Calculated properties

Crystal, Space group, Case, Theory, Remark, Result
the gas-phase ion-pair formation e⁻ + Mo(C2Me2)(CO)5 → Mo(CO)5⁻ + MeC≡CMe⁺ + e⁻, -, C2Me2: 2-butyne, B2GP-PLYP-D3(BJ)//ωB97X-D3(BJ), not checked against measurements, thermochemical threshold at 0 K 8.61 eV
amorphous In-Ga oxide (In:Ga = 3:1), -, "In atom (bonded to 5 O; 3.82 Å from the defect) at an O vacancy (charge 0; the missing O was bonded to 4 In; nearest metals In at 1.7 Å, In at 2.2 Å, In at 2.4 Å, In at 2.8 Å and In at 3.3 Å)", DFT (r2SCAN), "such values missed their lab check, which had only other elements; a learned potential made the glass; it may ionize in a larger cell", C_Q(¹¹⁵In) 366 MHz; quadrupole asymmetry parameter η 0.15
MoCl5 adsorbed on bare GaAs(110), -, "coverage 0.74 per nm², intact", ωB97M-V//r2SCAN+rVV10, "the same calculation in r2SCAN+rVV10 missed its lab check; partly dissociated, with a bond stretched by over 18%", "energy of adsorption, negative when adsorption is favorable -2.56 eV"
cubic Mo3Si (trimolybdenum silicide), Pm-3n, lanthanum incorporated on the molybdenum sublattice, optB86b-vdW on r2SCAN geometries, not checked against measurements, "defect formation energy of dissolved La, chemical potentials fixed by bulk La and bulk Mo 3.51 eV"
[VO(C6H4O2)(H2O)3] (solvent: water), -, "distorted octahedral, doublet, ligand bound by 2 phenolic O; ligand, in any protonation state: catecholate", ωB97M-V/SMD//B3LYP-D4 with no outer waters, -, IAO charge on V 1.41 e; q_IAO(cat) -1.21 e; average intrinsic atomic orbital (IAO) charge per coordinated water molecule 0.14 e; oxo ligand charge (IAO) -0.62 e; q_IAO(most positive H) 0.442 e; net spin population (α − β) on V 1.11
gaseous RhCp(vtms), -, name: (cyclopentadienyl)(vinyltrimethylsilane)rhodium, binary-encounter-Bethe (BEB) theory on Hartree-Fock orbitals with an ωB97M-V threshold, not checked against measurements, total cross section for ionization by electron impact at 50 eV 31.5 Å²; total cross section for ionization by electron impact at 70 eV 33.2 Å²; total cross section for ionization by electron impact at 100 eV 32.3 Å²; total cross section for ionization by electron impact at 200 eV 25.6 Å²; total cross section for ionization by electron impact at 500 eV 15.0 Å²; total cross section for ionization by electron impact at 1000 eV 9.12 Å²
cubic Al4Sb3As, P-43m, "tin incorporated on the aluminum sublattice, ordered alloy, elemental reference states for all atomic chemical potentials", r2SCAN+rVV10 with HSE06 band edges, not checked against measurements, defect formation energy at mid-gap 0.81 eV; defect charge state q (EF at midgap) 1 e
MgO (magnesium oxide), -, "pair made of titanium incorporated on the magnesium sublattice and scandium incorporated on the magnesium sublattice, charge +1, spin 1, about C2v symmetry, nucleus: Ti with 6 O at 2.13 to 2.16 Å, part of the defect and with the most spin", hybrid DFT (HSE06), "transition-metal guests' couplings missed their lab check; much of the isotropic part may be the PAW potential's error; the orbital term is left out, and may be large", isotropic part of the ⁴⁷Ti hyperfine tensor 35.8 MHz
CdI2-type hafnium disulfide, -, ruthenium interstitial, r2SCAN+rVV10, the spin is unsure; a lower state may be missing, "unpaired electron number in the q = +2 state 0.0; unpaired electron number in the q = +1 state 1; unpaired electron number in the q = 0 state 2; unpaired electron number in the q = -1 state 1; unpaired electron number in the q = -2 state 0.0; Ru site-projected magnetic moment inside the PAW augmentation sphere, defect charge +1 0.35 μB"
HF2⁻-mediated Al–N bond breaking with NH4⁺ participation in the AlN model compound Al(OH)2(H2O)-NHAl(OH)2(H2O) in water, -, "route starting with metal binding of the new group, in 1 M pre-associated etchant with 3 extra explicit solvent waters", B3LYP-D4/C-PCM, "this method missed its lab check; the metal has fewer neighbors than in many solids, so may react far more easily than its film; the metal may hold too few waters; ωB97M-V's barriers on metals are below measured ones; forms with a further bridge, which can be much lower, were left out", Gibbs energy change at 25 °C on going from the structure at the foot of the ωB97M-V barrier to the one at its top 52.3 kJ/mol
a-In2O3, -, one H2O molecule, PBE0-D3(BJ) on r2SCAN+rVV10 geometries, "not checked against measurements; a learned potential made the glass; for the intact gas, which may also react with the glass; in some cells the energy may include a settling of the glass, or a lower site may be missing", "median over 5 cells of the minimum solution energy (relative to the free gas, negative if bound) -0.26 eV"
Ni(CO)4 adsorbed on Ni/Si-terminated NiSi(111) precovered with 2.6 N(CH3)2 per nm², -, 1.16 nm² cell, RPBE//rev-vdW-DF2, the same calculation in rev-vdW-DF2 missed its lab check on clean surfaces, Ead (negative = bound) 0.22 eV